When the InAsSb (12.5% Sb)–AlAsSb (81.25% Sb) heterointerface, pseudomorphic on InAs(001) is calculated with HSE06+SOC, the conduction band offset ΔE$_{c}$ (positive if lower in InAs$_{0.875}$Sb$_{0.125}$) is 1.27 eV, the valence band offset ΔE$_{v}$ (positive if lower in AlAs$_{0.1875}$Sb$_{0.8125}$) is 0.0610 eV, the theoretical energy gap of InAs$_{0.875}$Sb$_{0.125}$ is 0.136 eV and the theoretical energy gap of AlAs$_{0.1875}$Sb$_{0.8125}$ is 1.47 eV. When a ScNiSb(110) [F$\bar{4}$3m]/BaSnO$_{3}$(110) [Pm$\bar{3}$m] stack, lattice match 4 is calculated with r2SCAN+rVV10, the work of separation per unit area is 2.67 J m-2, the d$_{min}$ (film–substrate) is 1.95 Å and the dipole potential step across the interface is 0.0621 eV. We ran r2SCAN with HSE06 band edges on the W/Si(111) interface and found that its electron barrier height is 0.542 eV and its hole barrier height is 0.577 eV. When W on Si is measured, the Schottky barrier for electrons is 0.65 eV (n-type Si, contact is silicide formed by reaction of the metal) and the Schottky barrier for holes is 0.45 eV (p-type). When K$_{3}$Sb(10$\bar{1}$0) [P6$_{3}$/mmc] deposited on Rb$_{2}$PtS$_{2}$(011) [Immm] is calculated with r2SCAN+rVV10 with HSE06 band edges, the valence band offset ΔE$_{v}$ (positive if lower in Rb$_{2}$PtS$_{2}$) is 0.999 eV and the conduction band offset ΔE$_{c}$ (positive if lower in Rb$_{2}$PtS$_{2}$) is -0.543 eV. When Zr6In2N [Fm-3m] is calculated with r2SCAN meta-GGA, the relative mass increase Δm/m$_{0}$ for the first Mg uptake step is 12.3 %. When P-3m1 SnS2(0001) on R-3m NaInS2(10-11) is calculated with r2SCAN+rVV10, the work of separation per unit area is 0.242 J m-2, the d$_{min}$ (film–substrate) is 2.74 Å and the dipole potential step across the interface is 0.424 eV. We ran r2SCAN+rVV10 on an Al(100) [Fm$\bar{3}$m]/BeSe(110) [F$\bar{4}$3m] stack (remark: this method failed a lab check: work of separation) and found that its work of separation per unit area is 0.332 J m-2. When Fm-3m RbF(100) on F-43m CdTe(110) is calculated with r2SCAN+rVV10, the work of separation per unit area is 0.247 J m-2, the d$_{min}$ (film–substrate) is 2.28 Å and the dipole potential step across the interface is -1.93 eV.